First-principles data

Within HSE06 on r²SCAN geometries, an In atom (bonded to 4 O; 3.32 Å from the defect) at interstitial H (charge +1; as a hydroxyl; nearest metals In at 2.6 Å, In at 2.8 Å, In at 2.9 Å, In at 2.9 Å and In at 3.1 Å) in amorphous In-Zn oxide (In:Zn = 5:1) (remark: such values missed their lab check, which had only other elements; a learned potential made the glass) is found to have a C_Q (e²qQ/h) of ¹¹⁵In of 193 MHz. interstitial Ru in amorphous AlN (mean over cells' lowest sites) was studied in PBEsol on r²SCAN geometries (remark: not checked against measurements; a learned potential made the glass), where its trap level Et − Ev (2+/+) equals 0.43 eV.